Calculated properties

[DFT (r2SCAN)] SmCo3P2 (space group Pmmn): Fermi-level DOS projected onto Sm 5d orbitals (per eV per Sm atom) = 0.48, Fermi-level DOS projected onto Co 3d orbitals (per eV per Co atom) = 0.60, Fermi-level DOS projected onto P 3p orbitals (per eV per P atom) = 0.20